## CH3NC(CH3)NCH* → CH3NC(CH3)NC* + H* on Ru(10-15)
rev-vdW-DF2 results
remark: this method missed its lab check
ETS − EIS, with the adsorbed reactant as initial state: 0.41 eV